PBEsol on r2SCAN geometries gives interstitial Na in a-SiCN:H with 39 at.% H (Fermi level at mid-gap) (remark: not checked against measurements; the glass is a bond-switching model) a lowest-energy charge state of 1 e. r2SCAN+rVV10 predicts that Cr-substituted AlN in the rocksalt structure (Cr cation-site fraction 16.7%) (stress-free, one quasi-random Al40Cr8N48 cell) (remark: not checked against measurements; an electronic state is unsure) has a lattice parameter a of 4.059 Å. PBEsol on r2SCAN+rVV10 geometries predicts that a free-standing ZrO2 slab (parent phase: monoclinic P21/c, orientation: (-111), cation layers: 5) (at -1.5% biaxial strain, bare) (remark: not checked against measurements) has a surface energy σ (mean of both faces, relative to the equally strained crystal) of 1.03 J m-2, an energy relative to the unstrained bulk monoclinic (P21/c) phase of 289.6 meV per cation, an excess energy of the equally strained parent bulk over the zero-strain bulk monoclinic polymorph (P21/c) of 13.6 meV per cation and an absolute difference in E_vac between the top and bottom surfaces of 0.00 eV. DFT-r2SCAN gives a Ga atom (bonded to 4 O; to 5 O without the defect; 2.55 Å from the defect) at an O vacancy holding one H (charge +1; as H on metal; the missing O was bonded to 1 In, 2 Ga and 1 Zn; nearest metals Ga at 1.7 Å, In at 2.5 Å, Ga at 2.6 Å, Zn at 2.7 Å and Ga at 3.4 Å) in amorphous InGaZnO4 of low density (5.53 g/cm³) (remark: such values missed their lab check; a learned potential made the glass) a C_Q(⁷¹Ga) of -9.3 MHz and an EFG asymmetry parameter η of 0.81.